At the LAK on r2SCAN geometries level, an O atom (bonded to 1 In, 1 Ga and 1 Zn; 3.17 Å from the defect) at an O vacancy holding one H (charge +1; as H on metal; the missing O was bonded to 2 In and 1 Ga; nearest metals Ga at 1.7 Å, In at 2.0 Å, In at 2.4 Å, Ga at 3.3 Å and Zn at 3.8 Å) in amorphous InGaZnO4 of low density (4.75 g/cm³) (remark: such values missed their lab check; a learned potential made the glass) shows a nuclear quadrupole coupling constant C_Q of ¹⁷O of 4.63 MHz.